nickel hafnium oxide (Ni₃HfO₅) [P2₁/m] by r²SCAN+U => volume per atom 10.5 A^3/atom
potassium cobalt oxide (K₂CoO₃) [Cmme] by DFT-r2SCAN => volume per atom 18.1 A^3/atom
intermetallic MnInAl₂ [Cmcm] by DFT-r2SCAN => volume per atom 17.4 A^3/atom
Ba₃CaGeN₄ [Pnna] by DFT-r2SCAN => volume per atom 20.2 A^3/atom
Ru₃Se₅F₂ [P2₁] by r²SCAN+rVV10 => volume per atom 17.4 A^3/atom
MgSnSiO5 [Pnma] by r²SCAN+rVV10 => volume per atom 12.3 A^3/atom
nickel niobium silicide (Ni₂NbSi) [Pmn2₁], ISPIN = 1 by DFT-r2SCAN => volume per atom 12.6 A^3/atom
intermetallic Mn₃Co [Pm3̄m], ISPIN = 1 by DFT-r2SCAN => volume per atom 10.3 A^3/atom
aluminum rhodium selenide (Al₂RhSe₅) [C2/m] by r²SCAN+rVV10 => volume per atom 21.8 A^3/atom
iridium tantalum oxide (IrTaO₅) [P2₁/c] by r²SCAN+rVV10 => volume per atom 11.3 A^3/atom
La2ZnRhSe6 [P1] by r²SCAN+rVV10 => volume per atom 23.6 A^3/atom
Ba2CuTaTe5 [P21/c] by DFT-r2SCAN => volume per atom 37.0 A^3/atom
TiSi₂O₅ [P1] by r²SCAN+U => volume per atom 13.4 A^3/atom
Cr3Rh5 [Amm2] by DFT-r2SCAN => volume per atom 13.5 A^3/atom
magnesium nickel oxide (MgNiO₂) [R3̄m] by r²SCAN+U => volume per atom 9.2 A^3/atom
Ti2GeWN6 [P21/c] by DFT-r2SCAN => volume per atom 10.6 A^3/atom
strontium sulfide (Sr₄S₃) [R3̄m] by DFT-r2SCAN => volume per atom 31.8 A^3/atom
iron scandium selenide (FeScSe₃) [Fmm2] by r²SCAN+rVV10 => volume per atom 24.0 A^3/atom
Hf₂Ti₃Fe₆Co₂Sn₃ [R3̄m] by DFT-r2SCAN => volume per atom 14.6 A^3/atom
manganese cobalt boride (MnCoB₂) [Pmc2₁] by DFT-r2SCAN => volume per atom 8.0 A^3/atom
lanthanum nickel oxide (La₂NiO₅) [P2₁] by r²SCAN+U => volume per atom 13.2 A^3/atom
IrMoO5 [P21/c] by r²SCAN+rVV10 => volume per atom 11.3 A^3/atom
SO [P212121] by r²SCAN+rVV10 => volume per atom 19.1 A^3/atom
gold aluminum tungsten oxide (AuAlWO₆) [P1] by DFT-r2SCAN => volume per atom 12.1 A^3/atom